Task: estimate the rMS-RPBEl result for RbSrCl2Br(101) surface [P4/mbm, No. 127] (7.0 Å thin film) (remark: doubtful: the cells may differ in a second way, such as a distortion that only some of them made, so their differences needn't come from the stated change).
Answer: ionization potential 5.91 eV

Q: What does vdW-DF give for AlB3P2As2(11-20) surface [P3m1, No. 156] (8.4 Å thin film)?
A: The ionization potential is 4.99 eV.